{"compound": "PtTe5", "space_group": "Cmmm", "method": "optPBE-vdW", "remark": "doubtful", "density of states within about 0.4 eV of the Fermi level [states/eV per atom]": 0.309}
{"compound": "Al2CaO4", "space_group": "P21/m", "system": "Hg_Al center (site 2 of 2), 1 out of 16", "method": "rev-vdW-DF2", "net spin moment of the cell [μB]": 1, "largest spin moment on one atom [μB]": 0.243}
{"compound": "Ga5Zn3Sr2", "space_group": "P-4m2", "system": "neutral H_i center, 30-atom supercell", "method": "r²SCAN", "largest shift of a host atom [Å]": 0.164}
{"compound": "(001) rock-salt ScAs surface", "space_group": "Fm-3m", "system": "8.1 Å thick layer", "method": "GGA-PBEsol", "density of states within about 0.2 eV of the Fermi level [states/eV per atom]": 0.143}
{"compound": "(010) Cd5S2Se2Te surface", "space_group": "Cm", "system": "8.6 Å thick layer", "method": "GGA-PBEsol", "ionization energy [eV]": 5.7}
{"compound": "Cu3MoSe4", "space_group": "P-43m", "system": "P_Se center, 1 out of 16", "method": "r²SCAN", "lattice constant a [Å]": 5.592, "mean distance from the doped site to its 4 nearest neighbours [Å]": 2.279, "change in volume per atom [%]": -0.736}
{"compound": "In3Ni7", "space_group": "C2/m", "method": "OFR2", "remark": "doubtful: it includes the strain energy of another functional's geometry", "formation energy [eV/atom]": -0.1}
{"compound": "IrPt", "space_group": "P4/nmm", "system": "Cu substituting for Ir, 1 in 16", "method": "HSE", "substitution energy [eV]": 0.0}
{"compound": "ZnNb3", "space_group": "Pm-3n", "system": "neutral V_Nb center, 32-atom supercell", "method": "HSE", "density of states within about 0.4 eV of the Fermi level [states/eV per atom]": 0.883}
{"compound": "PdCo8", "space_group": "I4/mmm", "system": "neutral Pd_Co center (next to 11 Co and 1 Pd), 27-atom supercell", "method": "r²SCAN", "remark": "doubtful", "net spin moment of the cell [μB]": 44.19}
{"compound": "θ-TaN", "system": "Sc_Ta center, 1 out of 18", "method": "r2SCAN+SOC", "substitution energy [eV]": 0.2}
{"compound": "Nb2ZrSi2C5", "space_group": "P3m1", "system": "Al_Si center (site 2 of 2), 1 out of 8", "method": "r²SCAN", "substitution energy [eV]": -0.1}
{"compound": "Mg2TaN3", "system": "(100) film, about 10 Å thick ({11-20} on the underlying hexagonal axes), with Ca for the outermost Mg", "method": "HISS", "ionization energy [eV]": 3.8}
{"compound": "(11-20) Sr2NH surface", "space_group": "R-3m", "system": "13.2 Å thick layer", "method": "PBEsol+D3(BJ)", "ionization energy [eV]": 2.5}
{"compound": "MoW3C4", "system": "slab model of the (100) surface, ~7 Å thick ({11-20} of the parent hexagonal lattice)", "method": "LDA", "remark": "doubtful", "density of states within about 0.2 eV of the Fermi level [states/eV per atom]": 0.370}
{"compound": "CdAg2GeS4", "space_group": "Pmn21", "system": "Fe_Ag center, 1 out of 8", "method": "TM", "net spin moment of the cell [μB]": 3.074, "largest spin moment on one atom [μB]": 2.759}
{"compound": "minium (Pb3O4)", "system": "Rh_Pb center (6-fold site), 1 out of 12", "method": "LDA", "net spin moment of the cell [μB]": 0.978, "largest spin moment on one atom [μB]": 0.491}
{"compound": "W3Zr3C5", "space_group": "Cm", "method": "optB88-vdW", "density of states within about 0.4 eV of the Fermi level [states/eV per atom]": 0.378}
{"compound": "BiPu", "space_group": "Fm-3m", "method": "GGA-PBEsol", "lattice constant a [Å]": 6.304, "measured": "a = 6.351 Å (fcc)"}
{"compound": "InAuTe2", "space_group": "Pbcn", "system": "neutral V_In center, 32-atom supercell", "method": "HSE06+D3(BJ)", "computed widest gap near the Fermi level [eV]": 0.224, "computed gap between filled and empty levels [eV]": 0.000}
{"compound": "(110) AlCoRuTi surface", "space_group": "F-43m", "system": "6.3 Å thick layer", "method": "r²SCAN", "work function [eV]": 4.5}
{"compound": "MoSTe", "space_group": "Pnma", "method": "HSE03", "computed widest gap near the Fermi level [eV]": 1.129, "computed gap between filled and empty levels [eV]": 1.129}
{"compound": "(100) CrP surface", "space_group": "I41md", "system": "10.5 Å thick layer", "method": "WC", "density of states within about 0.2 eV of the Fermi level [states/eV per atom]": 0.809, "spin polarisation near the Fermi level [%]": 16.66, "largest spin moment on one atom [μB]": 2.588}
{"compound": "ZnRh3La2", "space_group": "R-3m", "method": "r2SCAN+SOC", "density of states within about 0.4 eV of the Fermi level [states/eV per atom]": 0.446}
{"compound": "MoTaAs2", "space_group": "P-3m1", "system": "Nb_Mo center, 1 out of 9", "method": "SCAN+rVV10", "remark": "doubtful: it includes the strain energy of another functional's geometry", "substitution energy [eV]": -1.0}
{"compound": "PdPt3CaB", "space_group": "P6/mmm", "system": "Sr_Ca center (18-fold site), x_Sr = 16.7%", "method": "r²SCAN", "lattice constant a [Å]": 5.460, "lattice constant c [Å]": 7.572, "mean distance from the doped site to its 18 nearest neighbours [Å]": 3.149, "change in volume per atom [%]": 0.581}
{"compound": "Ga7P2As5", "space_group": "Cm", "method": "r²SCAN", "computed widest gap near the Fermi level [eV]": 1.302, "computed gap between filled and empty levels [eV]": 1.302}
{"compound": "B2 CoAl", "space_group": "Pm-3m", "system": "Fe substituting for Al, 1 in 16", "method": "GGA-PBEsol", "density of states within about 0.4 eV of the Fermi level [states/eV per atom]": 0.547, "spin polarisation near the Fermi level [%]": 3.78, "net spin moment of the cell [μB]": 5.518, "largest spin moment on one atom [μB]": 2.737}
{"compound": "(10-10) InTiHfN surface", "space_group": "P-3m1", "system": "8.2 Å thick layer", "method": "BEEF-vdW", "density of states within about 0.2 eV of the Fermi level [states/eV per atom]": 0.851}
{"compound": "Al6Ga2As5Sb3", "space_group": "Cm", "system": "neutral V_Sb center (site 1 of 3), 48-atom supercell", "method": "r²SCAN", "largest spin moment on one atom [μB]": 0.055}
{"compound": "UK2O4", "space_group": "I4/mmm", "method": "r2SCAN+SOC", "computed band gap [eV]": 1.7}
{"compound": "Mg3Y2Cu", "space_group": "P63/mmc", "system": "(10-10) surface, 5.1 Å film", "method": "SG4", "computed band gap [eV]": 0.0}